Calculated properties

Within DFT-r2SCAN, NPt₂Re₂ (space group P6₃/mmc, no. 194) is found to have a ΔHf of 0.06 eV per atom.
Within DFT-r2SCAN, K₂O₄Os (space group I4/mmm, no. 139) is found to have a ΔHf of -1.51 eV per atom.
HLi₅₃N₁₈ (space group P3m1, no. 156) was studied in DFT-HSE06, where its ΔHf equals -0.38 eV per atom.
CaCu₁₅Ga₁₅Te₃₂Zn (space group P1, no. 1) was studied in HSEsol, where its ΔHf equals -0.43 eV per atom.
Mg4Cd4Zn7GeSe16 (space group C2) was studied in DFT-r2SCAN, where its ΔHf equals -0.90 eV per atom.
AgAlSe₄Zn₂ (space group I-42m, no. 121) was studied in DFT-HSE06, where its ΔHf equals -0.81 eV per atom.
Bi₂Hf₂N (space group R-3m, no. 166) was studied in vdW-DF-cx, where its ΔHf equals -0.81 eV per atom.
Pt2Au2Cd (space group R-3m) was studied in DFT-r2SCAN, where its ΔHf equals -0.10 eV per atom.